r²SCAN-D4//ωB97X-D3(BJ) gives gaseous RuEt(CO)⁺ (singlet, rearranged, cation of: carbonyl(ethyl)ruthenium) (remark: a ground state's spin is unsure) an electronic energy of the triplet state with respect to the singlet state of 0.27 eV. CCSD(T)//ωB97X-D3(BJ) gives the gas-phase dissociative ionization e⁻ + 1-C6H12 → CH3CH2CH2CHCHCH2⁺ + H + 2 e⁻ (parent molecule: 1-hexene) a thermochemical reaction threshold ΔE(0 K) of 10.92 eV. LAK + Landauer transport predicts that C at an interstitial site of the asymmetric 104° (2 -3 5)/(-1 0 -1) grain boundary in NiSi with the MnP structure (site at rank 104 of 147 in descending stability according to a machine-learned interatomic potential, solute atoms per area 0.79 nm⁻²) (remark: the same calculation in r2SCAN missed its lab check on pure metals' clean boundaries; may depend on the cell's size; may not be converged) has an excess specific resistance relative to the clean boundary of 0.2 fΩ m², a RA of 2.21 fΩ m², a mean probability of electron backscattering into the (2 -3 5) grain for incidence from that grain of 55.2 %, a mean probability of electron backscattering into the (-1 0 -1) grain for incidence from that grain of 58.3 % and a Landauer conductance per unit cross-sectional area of 0.2573 ×10¹⁵ S/m². optB88-vdW//rev-vdW-DF2 predicts that the step in which adsorbed C2H5 and adsorbed O react to give adsorbed CH3CH and adsorbed OH on Mo(110) (remark: the same calculation in rev-vdW-DF2 missed its lab check) has an activation energy relative to the separately adsorbed reactants of 1.40 eV.